First-principles data

| compound | space group | theory | calculated minimum vertical band gap [eV] |
|---|---|---|---|
| In2Ga4ScAlSe12 | P1 | AM05 | 0.860 |